Relaxed structures from a DFT study of interstitial Zn in Ga3AlAs4 (P-43m)

They can include metastable forms and reference structures, such as a clean host or a free molecule. Learned potentials proposed many of the starting structures, and made any amorphous part.

A periodic cell (Al6As24Ga18Zn, charge +2), relaxed in r2SCAN with forces of up to 0.11 eV/Å left:
49
Lattice="-5.6712 -5.6712 5.6712 -5.6712 5.6712 5.6712 -5.6712 0 -11.3425" pbc="T T T"
As -7.071 1.395 -7.085
Ga -8.483 -2.741 -5.66
Al -11.322 0.016 -5.67
Ga -8.492 2.778 -5.663
Al -5.648 0.016 -5.647
As -9.951 -4.197 -4.198
As -7.043 -1.401 -4.227
As -9.911 1.402 -4.23
Ga -11.26 2.922 -2.892
Ga -8.463 0.011 -2.825
Ga -2.83 0.005 -2.817
Ga -5.572 2.779 -2.751
Ga -11.408 -2.738 -2.741
As -7.046 -4.224 -1.397
As -9.866 -1.41 -1.408
As -4.239 -1.399 -1.403
As -12.704 1.447 -1.436
As -7.075 1.425 -1.395
As -9.906 4.261 -1.378
Ga -8.466 -2.826 0.024
Zn -14.198 0.035 0.034
Al -11.241 0.014 0.01
Al -5.65 0.009 0.012
Al -0.067 0.026 0.016
Ga -8.477 2.841 0.019
As -9.892 -4.246 1.415
As -12.702 -1.431 1.445
As -7.062 -1.399 1.424
As -1.436 -1.411 1.431
As -9.888 1.439 1.443
As -4.23 1.429 1.42
As -7.084 4.29 1.42
Ga -5.669 -2.822 2.84
Ga -8.477 0.003 2.836
Ga -2.844 0.009 2.844
Ga -5.744 2.777 2.773
Ga -14.148 0.019 2.925
Ga -11.304 2.847 2.852
As -7.09 -4.23 4.249
As -4.276 4.245 4.242
As -9.897 -1.38 4.272
As -4.258 -1.403 4.252
As -7.085 1.42 4.281
Ga -8.503 -2.829 5.67
Al -11.323 0.013 5.685
Ga -8.506 2.845 5.667
As -7.073 -1.41 7.067
As -9.926 1.45 7.091
Ga -8.5 0.016 8.438

A periodic cell (Al6As24Ga18Zn), relaxed in r2SCAN with forces of up to 0.11 eV/Å left:
49
Lattice="-5.6712 -5.6712 5.6712 -5.6712 5.6712 5.6712 -5.6712 0 -11.3425" pbc="T T T"
As -7.082 -1.384 -9.923
As -7.091 1.421 -7.087
As -9.925 4.253 -7.073
Ga -8.603 -2.757 -5.783
Ga -8.521 2.802 -5.658
Al -5.698 0.013 -5.644
As -9.943 -4.245 -4.243
As -7.11 -1.404 -4.23
As -9.945 1.409 -4.236
As -4.252 1.414 -4.248
Ga -11.362 -2.821 -2.832
Ga -8.533 0.008 -2.805
Ga -2.796 0.048 -2.83
Ga -11.381 2.815 -2.848
Ga -5.68 2.8 -2.82
Ga -5.564 -2.752 -2.73
As -12.792 1.412 -1.459
As -7.11 -4.252 -1.396
As -9.95 -1.422 -1.404
As -7.102 1.414 -1.394
As -4.187 -1.306 -1.342
As -10.014 4.155 -1.323
Ga -8.531 -2.829 0.005
Al -11.362 0.009 0.018
Al -5.676 0.042 0.039
Ga -8.486 2.822 0.051
As -12.783 -1.469 1.445
As -7.097 -1.405 1.405
As -4.256 1.467 1.421
As -7.076 4.282 1.429
As -9.894 1.418 1.454
Zn -12.832 1.476 1.496
Ga -5.678 -2.8 2.808
Ga -2.833 0.047 2.805
Ga -14.295 -0.116 2.946
Ga -8.49 -0.011 2.862
Ga -5.674 2.86 2.851
As -9.931 -1.419 4.248
As -4.32 -1.31 4.184
As -7.06 -4.211 4.253
As -7.107 1.451 4.262
Al -5.672 -5.662 5.657
Ga -8.509 -2.815 5.661
Al -11.329 0.004 5.669
Al -5.707 0.039 5.675
Ga -8.494 2.872 5.695
As -7.098 -1.405 7.079
As -9.931 1.442 7.076
Ga -8.542 -0.013 8.484

A periodic cell (Al6As24Ga18Zn, charge +1, atomic moments summing to 0.6 μB), relaxed in r2SCAN:
49
Lattice="-5.6712 -5.6712 5.6712 -5.6712 5.6712 5.6712 -5.6712 0 -11.3425" pbc="T T T"
As -7.077 1.389 -7.1
Ga -8.504 -2.757 -5.675
Al -5.662 0.006 -5.661
Ga -8.504 2.768 -5.674
As -4.223 1.394 -4.255
As -9.962 -4.202 -4.213
As -7.071 -1.399 -4.24
As -9.928 1.388 -4.247
Ga -11.28 2.919 -2.909
Ga -11.399 -2.75 -2.769
Ga -5.656 -2.824 -2.831
Ga -8.501 -0.007 -2.826
Ga -2.814 -0.022 -2.833
Ga -5.601 2.738 -2.761
As -12.715 1.468 -1.464
As -7.061 -4.23 -1.402
As -9.907 -1.41 -1.392
As -4.248 -1.413 -1.421
As -7.1 1.396 -1.393
As -9.918 4.267 -1.405
Ga -8.495 -2.84 0.017
Zn -14.174 -0.015 0
Al -11.304 0.015 0.01
Al -5.669 -0.017 -0.003
Al -0.033 0.014 -0.014
Ga -8.51 2.827 0.001
As -7.088 -1.411 1.416
As -1.431 -1.41 1.389
As -9.921 1.431 1.434
As -4.236 1.393 1.389
As -7.088 4.241 1.4
As -12.706 -1.466 1.462
Ga -5.682 -2.824 2.825
Ga -8.522 -0.02 2.83
Ga -2.836 -0.007 2.824
Ga -5.733 2.738 2.756
Ga -14.157 0.016 2.897
As -7.087 -4.24 4.234
As -4.268 -1.398 4.236
As -4.299 4.207 4.205
As -9.921 -1.428 4.268
As -7.112 1.395 4.252
Ga -8.513 2.831 5.649
Ga -8.501 -2.845 5.665
Al -11.341 -0.01 5.67
Al -5.677 0.005 5.66
As -7.092 -1.406 7.072
As -9.948 1.443 7.068
Ga -8.523 0.018 8.439

A periodic cell (Al6As24Ga18Zn, charge +2), relaxed in r2SCAN:
49
Lattice="-5.6712 -5.6712 5.6712 -5.6712 5.6712 5.6712 -5.6712 0 -11.3425" pbc="T T T"
As -7.057 1.403 -7.128
Ga -8.485 -2.824 -5.724
Al -5.613 -0.038 -5.671
Ga -8.504 2.842 -5.632
As -9.887 -4.261 -4.322
As -7.09 -1.408 -4.304
As -9.932 1.408 -4.275
Ga -11.23 -2.825 -2.89
Ga -8.487 0.001 -2.881
Ga -2.861 0.004 -2.905
Ga -11.339 2.849 -2.877
As -9.901 -1.393 -1.45
As -4.258 -1.406 -1.481
As -12.738 1.433 -1.457
As -7.098 1.447 -1.476
As -9.92 4.263 -1.481
Ga -8.488 -2.835 -0.062
Al -5.731 -0.036 -0.111
Ga -8.526 2.835 -0.055
Al -11.334 0.007 -0.049
As -4.285 1.408 1.344
As -7.118 4.277 1.34
As -9.918 -4.223 1.359
As -12.742 -1.393 1.374
As -7.094 -1.406 1.366
As -9.935 1.43 1.362
Ga -11.344 -2.835 2.778
Ga -5.682 -2.821 2.766
Ga -2.84 -0.082 2.776
Ga -14.164 0.003 2.796
Ga -8.529 0.001 2.756
Ga -11.345 2.84 2.778
Ga -5.788 2.849 2.783
As -7.085 -4.264 4.165
As -9.948 -1.392 4.186
As -4.267 -1.439 4.214
As -12.754 1.428 4.194
As -7.133 1.405 4.208
Ga -8.513 -2.826 5.515
Al -11.357 0.009 5.612
Al -5.621 0.066 5.563
Ga -8.533 2.848 5.606
Al -5.726 -5.608 5.67
As -7.058 -1.387 7.007
As -9.953 1.439 7.014
As -7.081 4.229 7.017
Zn -8.505 -2.811 8.449
Ga -8.513 0.109 8.449
As -9.962 -1.388 9.894

A periodic cell (Al6As24Ga18Zn, charge +1, atomic moments summing to 0.6 μB), relaxed in r2SCAN:
49
Lattice="-5.6712 -5.6712 5.6712 -5.6712 5.6712 5.6712 -5.6712 0 -11.3425" pbc="T T T"
As -7.017 -1.358 -9.868
As -7.085 1.409 -7.106
Ga -8.522 -2.863 -5.71
Al -5.664 -0.005 -5.712
Ga -8.51 2.806 -5.691
As -9.909 -4.271 -4.268
As -7.151 -1.37 -4.335
As -9.944 1.401 -4.282
As -4.257 1.381 -4.269
Ga -11.336 -2.865 -2.856
Ga -5.774 -2.793 -2.944
Ga -8.543 -0.004 -2.852
Ga -2.833 -0.023 -2.858
Ga -5.687 2.795 -2.864
Ga -14.151 -0.06 -2.846
Ga -11.326 2.805 -2.832
As -4.246 -1.461 -1.44
As -9.935 -1.438 -1.436
As -12.759 1.392 -1.435
As -7.092 1.378 -1.438
As -9.921 4.227 -1.422
Ga -8.538 -2.89 -0.047
Al -16.981 -0.002 -0.025
Al -11.368 -0.047 -0.018
Al -5.661 -0.021 -0.034
Ga -8.511 2.792 -0.03
As -7.021 -1.537 1.319
As -12.767 -1.46 1.396
As -9.929 1.378 1.389
As -4.258 1.384 1.394
As -7.124 4.17 1.437
Ga -8.407 -0.133 2.706
Ga -5.654 -2.89 2.833
Ga -14.186 -0.056 2.797
Ga -2.848 0.004 2.845
Ga -5.654 2.797 2.827
As -7.088 -4.294 4.236
As -9.921 -1.461 4.225
As -4.262 -1.438 4.23
As -12.768 1.369 4.223
Zn -9.868 1.394 4.228
As -7.088 1.376 4.239
As -4.254 4.225 4.24
Ga -8.497 -2.876 5.659
Al -11.405 -0.095 5.709
Al -5.674 -0.047 5.669
Ga -8.403 2.896 5.771
As -7.081 -1.463 7.069
As -9.91 1.367 7.079

A periodic cell (Al6As24Ga18Zn), relaxed in r2SCAN:
49
Lattice="-5.6712 -5.6712 5.6712 -5.6712 5.6712 5.6712 -5.6712 0 -11.3425" pbc="T T T"
Ga -8.488 -0.01 -8.522
As -7.073 1.402 -7.1
Ga -8.503 -2.761 -5.676
Al -5.66 0.011 -5.669
Ga -8.503 2.785 -5.673
As -9.971 -4.168 -4.196
As -7.077 -1.386 -4.24
As -9.929 1.395 -4.248
As -4.21 1.376 -4.243
Ga -11.287 2.943 -2.914
Ga -5.657 -2.815 -2.834
Ga -11.39 -2.725 -2.768
Ga -8.519 -0.01 -2.82
Ga -2.786 -0.032 -2.836
Ga -5.618 2.709 -2.76
As -12.704 1.504 -1.487
As -7.057 -4.227 -1.4
As -9.923 -1.396 -1.362
As -4.241 -1.415 -1.426
As -7.109 1.376 -1.378
As -9.908 4.29 -1.42
Ga -8.501 -2.845 0.022
Zn -14.172 -0.012 -0.002
Al -11.352 0.022 0.011
Al -5.668 -0.028 -0.004
Ga -8.524 2.822 -0.005
As -7.096 -1.411 1.419
As -1.417 -1.392 1.36
As -9.944 1.428 1.431
As -4.228 1.37 1.375
As -7.078 4.205 1.394
As -12.694 -1.486 1.482
Ga -5.683 -2.815 2.826
Ga -8.549 -0.028 2.834
Ga -5.715 2.708 2.755
Ga -14.15 0.026 2.871
As -7.066 -4.241 4.24
As -4.265 -1.387 4.236
As -7.123 1.376 4.243
As -4.312 4.184 4.184
As -9.931 -1.462 4.274
Ga -8.506 2.828 5.645
Al -5.654 -5.652 5.653
Ga -8.489 -2.849 5.673
Al -11.342 -0.02 5.671
Al -5.679 0.007 5.668
As -7.103 -1.384 7.089
As -9.954 1.448 7.066
Ga -8.532 0.03 8.465

A periodic cell (Al6As24Ga18Zn, charge +2), relaxed in r2SCAN:
49
Lattice="-5.6712 -5.6712 5.6712 -5.6712 5.6712 5.6712 -5.6712 0 -11.3425" pbc="T T T"
Ga -8.471 0.057 -8.537
As -9.917 -1.442 -7.093
As -7.036 1.383 -7.098
As -9.91 4.174 -7.097
Al -5.631 -0.051 -5.696
Ga -8.453 2.794 -5.691
Ga -8.469 -2.888 -5.593
As -9.907 -4.322 -4.254
As -7.037 -1.449 -4.265
As -9.857 1.353 -4.294
As -4.234 1.372 -4.284
As -12.702 4.212 -4.298
Ga -11.307 -2.88 -2.851
Ga -2.828 -0.05 -2.885
Ga -11.19 2.79 -2.857
Ga -5.646 2.778 -2.866
Ga -8.462 -0.054 -2.846
As -9.891 -1.464 -1.454
As -4.247 -1.447 -1.464
As -12.701 1.352 -1.435
As -7.054 1.369 -1.448
As -9.861 4.219 -1.421
Ga -8.498 -2.893 -0.03
Al -11.261 -0.096 0.023
Al -5.651 -0.047 -0.034
Ga -8.458 2.773 -0.027
As -12.73 -1.464 1.399
As -7.09 -1.449 1.364
As -9.892 1.384 1.388
As -4.245 1.382 1.374
As -7.068 4.208 1.395
Ga -5.764 -2.878 2.801
Ga -14.131 -0.052 2.816
Ga -8.501 -0.052 2.797
Ga -11.313 2.777 2.807
Ga -5.65 2.796 2.791
As -7.098 -4.318 4.232
As -9.899 -1.468 4.213
As -12.739 1.386 4.223
As -7.05 1.353 4.192
Ga -8.482 2.788 5.534
Ga -8.502 -2.88 5.633
Al -11.377 -0.101 5.581
Al -5.692 0.002 5.692
As -7.05 -1.499 7.043
As -9.924 1.341 7.034
Ga -8.48 -0.153 8.48
Zn -8.515 2.771 8.474
Al -11.277 -0.003 11.268

A periodic cell (Al6As24Ga18Zn, charge +1, atomic moments summing to 0.6 μB), relaxed in r2SCAN:
49
Lattice="-5.6712 -5.6712 5.6712 -5.6712 5.6712 5.6712 -5.6712 0 -11.3425" pbc="T T T"
As -7.092 1.43 -7.119
Ga -8.535 -2.827 -5.724
Al -5.665 0.029 -5.707
Ga -8.498 2.85 -5.704
As -9.924 -4.238 -4.283
As -7.026 -1.476 -4.347
As -9.922 1.428 -4.29
Ga -8.418 -0.094 -2.951
Ga -11.454 2.932 -2.96
Ga -11.355 -2.831 -2.877
Ga -2.85 0.058 -2.826
As -9.916 -1.43 -1.452
As -12.778 1.432 -1.462
Zn -9.833 1.521 -1.474
As -4.261 -1.388 -1.446
As -7.074 1.434 -1.439
As -9.911 4.276 -1.45
Ga -8.491 -2.834 -0.019
Al -11.372 -0.016 -0.001
Al -5.668 0.005 -0.004
Ga -8.392 2.955 0.106
As -1.478 -1.32 1.328
As -9.927 -4.235 1.391
As -12.767 -1.424 1.405
As -7.083 -1.409 1.39
As -9.899 1.427 1.411
As -4.27 1.456 1.389
As -7.018 4.367 1.475
Ga -11.328 -2.812 2.81
Ga -5.669 -2.813 2.804
Ga -14.165 0.028 2.792
Ga -8.475 -0.008 2.824
Ga -2.869 0.046 2.812
Ga -11.324 2.838 2.824
Ga -5.654 2.857 2.838
As -7.085 -4.207 4.23
As -9.924 -1.397 4.232
As -4.265 -1.388 4.223
As -12.754 1.426 4.223
As -7.085 1.445 4.235
Al -5.663 -5.626 5.62
Ga -8.51 -2.814 5.645
Al -11.31 0.047 5.641
Al -5.694 0.002 5.648
Ga -8.521 2.859 5.627
As -7.096 -1.41 7.062
As -9.909 1.452 7.065
Ga -8.515 -0.003 8.461
As -9.916 -1.396 9.913

A periodic cell (Al6As24Ga18Zn), relaxed in r2SCAN with forces of up to 0.13 eV/Å left:
49
Lattice="-5.6712 -5.6712 5.6712 -5.6712 5.6712 5.6712 -5.6712 0 -11.3425" pbc="T T T"
As -7.108 1.433 -7.128
Ga -8.524 -2.822 -5.719
Al -5.692 0.051 -5.694
Ga -8.49 2.836 -5.681
As -9.929 -4.243 -4.306
As -7.109 -1.398 -4.322
As -9.901 1.429 -4.278
Ga -11.348 -2.847 -2.878
Ga -5.688 -2.798 -2.915
Ga -8.501 0 -2.868
Ga -2.863 0.044 -2.923
Ga -11.258 2.948 -2.796
As -4.35 -1.299 -1.56
As -7.075 -4.215 -1.47
As -9.937 -1.407 -1.473
As -7.122 1.459 -1.463
As -12.786 1.423 -1.449
As -9.879 4.351 -1.396
Ga -8.517 -2.814 -0.067
Al -11.345 0.009 -0.051
Al -5.712 0.04 -0.064
Ga -8.512 2.864 -0.025
As -7.1 -1.407 1.347
As -9.942 -4.195 1.357
As -12.764 -1.385 1.381
As -1.455 -1.372 1.381
As -9.942 1.434 1.36
As -4.279 1.416 1.371
As -7.097 4.279 1.373
Ga -11.357 -2.809 2.798
Ga -5.699 -2.829 2.781
Ga -14.162 0.049 2.791
Ga -8.534 -0.02 2.762
Ga -2.867 0.022 2.81
Ga -5.713 2.811 2.772
As -7.129 1.412 4.149
As -7.103 -4.254 4.194
As -9.933 -1.416 4.213
As -4.267 -1.432 4.198
As -4.344 4.173 4.288
Zn -8.656 2.978 5.417
Al -5.703 -5.65 5.646
Ga -8.527 -2.866 5.618
Al -11.356 0.002 5.611
Al -5.671 -0.014 5.598
As -9.971 1.427 7.034
Ga -7.256 1.572 6.975
As -7.119 -1.462 7.05
Ga -8.64 -0.111 8.548

A periodic cell (Al12As48Ga36Zn), relaxed in r2SCAN:
97
Lattice="5.6712 11.3425 5.6712 5.6712 5.6712 -11.3425 -5.6712 11.3425 -5.6712" pbc="T T T"
As 1.365 18.415 -15.583
Ga 2.74 16.882 -14.092
As 4.228 12.75 -12.73
As 1.323 15.526 -12.666
As 4.235 18.41 -12.715
As 4.238 24.093 -12.732
Al 5.631 11.339 -11.308
Ga 2.825 14.141 -11.298
Al -0.046 17.014 -11.298
Al 5.669 16.979 -11.324
Ga 2.809 19.832 -11.311
Al 5.641 22.682 -11.299
As 4.231 9.916 -9.906
As 1.408 12.727 -9.92
As 7.066 12.751 -9.913
As -1.456 15.596 -9.914
As 4.236 15.586 -9.912
As 1.398 18.412 -9.905
As 7.069 18.419 -9.917
As 4.226 21.252 -9.905
As 7.05 24.091 -9.894
Ga 2.824 5.664 -8.489
Ga -0.001 8.504 -8.496
Ga 5.636 8.494 -8.487
Ga 2.823 11.326 -8.483
Ga 8.486 11.346 -8.482
Ga -0.009 14.169 -8.541
Ga 5.657 14.167 -8.496
Ga 2.818 16.99 -8.488
Ga 8.494 17.001 -8.495
Ga 5.653 19.832 -8.493
Ga 2.807 22.66 -8.486
Ga 8.484 22.676 -8.482
Ga 5.619 25.486 -8.48
As 4.233 7.081 -7.063
As 1.397 9.93 -7.071
As 7.071 9.911 -7.078
As 4.26 12.742 -7.084
As -1.427 12.758 -7.145
As 1.405 15.569 -7.08
As 7.073 15.591 -7.078
As 4.242 18.409 -7.083
As 9.914 18.418 -7.073
As 1.391 21.246 -7.075
As 7.071 21.252 -7.075
As 4.22 24.071 -7.063
Ga -2.91 14.221 -5.757
Ga 2.818 8.503 -5.662
Al 5.658 11.32 -5.654
Ga 2.873 14.171 -5.665
Ga 8.482 14.164 -5.651
Al -0.002 16.999 -5.666
Al 5.667 17.008 -5.658
Al 11.318 16.978 -5.665
Ga 2.822 19.821 -5.668
Ga 8.495 19.835 -5.656
Al 5.652 22.658 -5.657
Al -0.035 11.342 -5.63
As 1.408 7.083 -4.259
As 4.233 21.241 -4.252
As -1.449 9.844 -4.23
As 4.244 9.905 -4.241
As 7.065 12.743 -4.239
Zn -1.493 12.792 -4.172
As 1.476 12.762 -4.243
As -1.433 15.617 -4.237
As 4.258 15.601 -4.24
As 9.9 15.582 -4.235
As 1.402 18.418 -4.245
As 7.077 18.424 -4.243
Ga 2.82 5.677 -2.834
Ga -0.012 8.459 -2.817
Ga 5.652 8.48 -2.823
Ga 2.852 11.325 -2.812
Ga 0.089 14.223 -2.755
Ga 5.657 14.162 -2.818
Ga 2.852 17.025 -2.83
Ga -0.015 19.828 -2.817
Ga 2.818 22.663 -2.85
As 1.342 4.3 -1.448
As 4.241 7.072 -1.4
As 1.409 9.905 -1.416
As 4.247 12.75 -1.386
As 7.075 15.586 -1.409
As 4.261 18.425 -1.41
As 1.411 21.248 -1.409
As 1.456 15.652 -1.348
Ga 2.82 8.484 0.016
Al 5.654 11.319 0.019
Ga 2.837 14.16 0.034
Ga 8.481 14.16 0.016
Al 5.664 16.999 0.011
Ga 2.811 19.795 0.013
As 4.236 9.907 1.431
As 7.056 12.746 1.426
As 4.235 15.6 1.434
Ga 5.636 14.159 2.835

A periodic cell (Al12As48Ga36Zn, charge +2), relaxed in r2SCAN:
97
Lattice="5.6712 11.3425 5.6712 5.6712 5.6712 -11.3425 -5.6712 11.3425 -5.6712" pbc="T T T"
As 1.379 18.466 -15.568
Ga 2.838 17.019 -14.076
As 4.229 12.756 -12.751
As 1.397 15.582 -12.745
As 4.269 18.458 -12.74
As 4.238 24.1 -12.734
Al 5.674 11.359 -11.337
Ga 2.844 14.194 -11.325
Al 0.007 17.023 -11.329
Al 5.673 17.02 -11.328
Ga 2.833 19.857 -11.321
Al 5.668 22.674 -11.343
As 4.243 9.939 -9.945
As 1.425 12.745 -9.933
As 7.084 12.769 -9.922
As -1.436 15.607 -9.934
As 4.261 15.606 -9.919
As 1.415 18.435 -9.918
As 7.085 18.436 -9.92
As 4.253 21.277 -9.92
As 7.067 24.091 -9.907
Ga 0.081 14.262 -8.578
Ga 2.847 11.353 -8.497
Ga 8.5 11.356 -8.509
Ga 5.671 14.186 -8.501
Ga 2.843 17.025 -8.509
Ga 8.489 17.014 -8.505
Ga 5.667 19.854 -8.507
Ga 2.83 22.689 -8.51
Ga 5.654 25.522 -8.505
Ga 5.586 8.59 -8.424
As 4.24 7.072 -7.076
As 1.425 9.918 -7.103
As 7.1 9.94 -7.075
As -1.388 12.789 -7.115
As 4.259 12.766 -7.085
As 1.428 15.616 -7.07
As 7.079 15.606 -7.085
As 4.254 18.436 -7.091
As 9.904 18.451 -7.102
As 1.414 21.274 -7.093
As 7.081 21.274 -7.088
As 4.247 24.103 -7.092
Ga 2.843 8.522 -5.666
Al 0.083 11.347 -5.667
Zn -2.847 11.352 -5.657
Al 5.668 11.353 -5.664
Ga 2.85 14.183 -5.67
Ga 8.481 14.186 -5.667
Ga -2.836 14.283 -5.67
Al -0.001 17.032 -5.671
Al 5.662 17.019 -5.675
Al 11.253 17.02 -5.675
Ga 2.831 19.854 -5.691
Ga 8.485 19.852 -5.671
Al 5.667 22.692 -5.686
As 1.424 7.085 -4.271
As 4.257 9.932 -4.253
As 7.083 12.762 -4.251
As 4.26 15.601 -4.256
As 1.436 18.432 -4.257
As 7.077 18.432 -4.26
As 4.268 21.256 -4.273
As -1.383 9.9 -4.226
As 1.434 12.777 -4.241
As -1.398 15.617 -4.235
As 9.905 15.593 -4.242
Ga -0.085 19.776 -2.906
Ga 2.833 22.69 -2.936
Ga 2.844 5.689 -2.829
Ga 5.672 8.515 -2.837
Ga 2.853 11.349 -2.833
Ga 0.014 14.185 -2.827
Ga 5.668 14.179 -2.837
Ga 2.833 16.994 -2.838
Ga 8.484 17.021 -2.838
Ga 5.672 19.848 -2.842
Ga 0.082 8.434 -2.749
As 1.398 4.275 -1.436
As 4.257 7.1 -1.416
As 1.431 9.946 -1.402
As 4.256 12.767 -1.414
As 1.42 15.599 -1.407
As 7.081 15.601 -1.419
As 4.266 18.416 -1.437
As 1.386 21.248 -1.443
Ga 2.839 8.504 0.007
Al 5.673 11.345 -0.016
Ga 2.832 14.17 0.003
Ga 8.503 14.181 -0.018
Al 5.668 17.005 -0.001
Ga 2.836 19.753 0.001
As 4.247 9.949 1.409
As 7.067 12.785 1.401
As 4.247 15.6 1.408
Ga 5.654 14.188 2.83
Ga 2.831 17 2.832

A periodic cell (Al12As48Ga36Zn), relaxed in r2SCAN:
97
Lattice="5.6712 11.3425 5.6712 5.6712 5.6712 -11.3425 -5.6712 11.3425 -5.6712" pbc="T T T"
As 1.409 18.427 -15.602
Ga 2.828 17.018 -14.171
As 1.409 15.595 -12.758
As 4.24 18.44 -12.756
As 4.244 12.756 -12.737
Ga 2.816 14.177 -11.329
Al -0.009 17.01 -11.346
Al 5.645 17.033 -11.325
Ga 2.817 19.85 -11.34
As 4.248 9.922 -9.929
As 1.404 12.75 -9.921
As 7.079 12.756 -9.929
As -1.417 15.588 -9.931
As 4.242 15.596 -9.924
As 1.402 18.426 -9.929
As 7.064 18.432 -9.913
As 4.237 21.267 -9.929
As 7.041 24.098 -9.932
Ga 5.672 8.505 -8.514
Ga 2.827 11.329 -8.506
Ga -0.012 14.168 -8.506
Ga 5.662 14.174 -8.51
Ga 2.811 17.003 -8.508
Ga 8.494 17.011 -8.511
Ga 5.627 19.832 -8.506
Ga 2.825 22.685 -8.508
Ga 5.656 25.519 -8.498
Ga 8.408 22.575 -8.434
As 4.258 7.083 -7.102
As 1.412 9.91 -7.091
As 7.08 9.929 -7.094
As -1.432 12.751 -7.095
As 4.246 12.751 -7.098
As 1.397 15.592 -7.088
As 7.08 15.593 -7.093
As 4.229 18.412 -7.087
As 9.889 18.443 -7.085
As 1.408 21.266 -7.089
As 4.239 24.102 -7.088
As 7.004 21.211 -7.018
Ga 2.86 8.509 -5.681
Al 0.003 11.342 -5.684
Al 5.672 11.349 -5.679
Ga -2.841 14.172 -5.674
Ga 2.829 14.172 -5.686
Ga 8.507 14.177 -5.676
Al -0.008 17.014 -5.668
Al 5.663 17.006 -5.679
Al 11.306 17.04 -5.678
Ga 2.821 19.843 -5.671
Ga 8.492 19.835 -5.649
Al 5.629 22.695 -5.648
Ga -1.592 7.246 -4.343
As 4.26 9.936 -4.261
As -1.427 9.961 -4.264
As 1.409 12.763 -4.266
As 7.086 12.761 -4.261
As -1.424 15.594 -4.258
As 4.247 15.585 -4.275
As 9.925 15.595 -4.261
As 1.397 18.433 -4.255
As 7.081 18.414 -4.257
As 1.463 7.093 -4.249
As 4.23 21.266 -4.25
Ga 2.847 11.365 -2.856
Ga 2.826 16.998 -2.865
Ga 5.666 19.841 -2.854
Ga -0.036 19.862 -2.862
Ga 2.811 22.707 -2.866
Ga 2.857 5.661 -2.829
Ga 5.665 8.508 -2.838
Ga 0.09 8.59 -2.767
Ga -0.007 14.176 -2.838
Ga 5.67 14.182 -2.85
Ga 8.508 17.008 -2.845
As 4.231 18.432 -1.478
As 1.305 21.369 -1.51
As 1.412 4.247 -1.427
As 4.255 7.091 -1.412
As 1.465 9.991 -1.36
As 4.257 12.766 -1.432
As 1.417 15.589 -1.424
As 7.096 15.59 -1.435
As -1.419 18.43 -1.422
Zn 2.68 19.993 -0.208
Al 0.003 5.657 0.001
Ga 2.839 8.5 0.011
Al 5.662 11.345 -0.013
Ga 2.818 14.147 -0.008
Ga 8.5 14.184 -0.011
Al -0.011 16.995 -0.011
Al 5.677 16.999 -0.025
As 4.235 9.936 1.397
As 7.079 12.775 1.387
As 4.238 15.544 1.421
Ga 2.833 5.67 2.833
Ga 5.666 14.149 2.842

A periodic cell (Al12As48Ga36Zn, charge +1, atomic moments summing to 0.6 μB), relaxed in r2SCAN:
97
Lattice="5.6712 11.3425 5.6712 5.6712 5.6712 -11.3425 -5.6712 11.3425 -5.6712" pbc="T T T"
As 1.37 18.481 -15.553
Ga -0.004 14.184 -14.176
Ga 2.833 17.022 -14.097
As 4.246 12.742 -12.744
As 1.403 15.588 -12.739
As 4.268 18.455 -12.743
As 4.24 24.092 -12.749
Al 0.004 11.351 -11.356
Ga 2.83 8.513 -11.34
Al 5.672 11.347 -11.327
Ga 2.855 14.187 -11.335
Al 0.001 17.034 -11.339
Ga 2.835 19.861 -11.325
Al 5.666 22.678 -11.344
As 4.239 9.942 -9.928
As 1.431 12.758 -9.945
As 7.087 12.767 -9.924
As -1.427 15.616 -9.947
As 4.264 15.607 -9.922
As 1.418 18.437 -9.921
As 4.257 21.276 -9.919
As 7.074 24.089 -9.912
Ga 0.066 14.251 -8.584
Ga 2.825 5.681 -8.506
Ga 0.002 8.508 -8.51
Ga 8.497 11.349 -8.506
Ga 2.837 11.358 -8.501
Ga 5.676 14.186 -8.502
Ga 2.849 17.029 -8.508
Ga 8.5 17.013 -8.508
Ga 5.677 19.855 -8.508
Ga 2.836 22.691 -8.507
Ga 5.602 8.586 -8.427
As 4.235 7.09 -7.074
As 1.422 9.923 -7.095
As 7.095 9.949 -7.063
As -1.379 12.808 -7.13
As 4.258 12.767 -7.087
As 1.434 15.612 -7.089
As 7.087 15.606 -7.084
As 4.264 18.44 -7.091
As 1.416 21.275 -7.092
As 7.087 21.271 -7.087
As 4.254 24.108 -7.09
Al 0.005 5.667 -5.671
Ga 2.835 8.518 -5.658
Zn -2.84 11.343 -5.666
Al 0.048 11.347 -5.671
Al 5.67 11.361 -5.659
Ga 2.842 14.182 -5.674
Ga 8.497 14.184 -5.67
Ga -2.839 14.259 -5.669
Al 0.002 17.015 -5.688
Al 5.671 17.021 -5.673
Al 11.29 17.019 -5.672
Ga 2.831 19.848 -5.689
As 1.428 7.077 -4.259
As 4.257 9.936 -4.253
As 4.261 15.598 -4.262
As 1.429 18.412 -4.276
As 7.086 18.437 -4.258
As 4.269 21.257 -4.278
As -1.374 9.889 -4.21
As 1.422 12.771 -4.247
As 7.09 12.768 -4.248
As -1.401 15.616 -4.241
As 9.915 15.597 -4.245
Ga -0.065 19.777 -2.907
Ga 2.836 22.688 -2.917
Ga 2.851 5.68 -2.833
Ga 0.066 8.437 -2.762
Ga 5.672 8.514 -2.837
Ga 2.844 11.348 -2.833
Ga 0.011 14.188 -2.83
Ga 5.67 14.181 -2.837
Ga 2.837 16.998 -2.846
As 1.372 21.232 -1.461
As 1.402 4.277 -1.432
As 4.257 7.098 -1.416
As 1.429 9.939 -1.405
As 4.255 12.766 -1.417
As 1.422 15.604 -1.411
As 7.084 15.602 -1.421
As 4.265 18.415 -1.434
Ga 2.837 8.509 0.003
Al 0.007 11.348 0.007
Al 5.669 11.345 -0.013
Ga 2.837 14.177 0.001
Ga 8.506 14.185 -0.014
Ga 2.835 19.774 -0.001
As 4.248 9.939 1.404
As 1.419 12.763 1.418
As 7.073 12.78 1.401
As 4.253 15.604 1.409
Ga 5.663 14.188 2.831
Ga 2.836 17.003 2.837
As 4.246 12.772 4.245
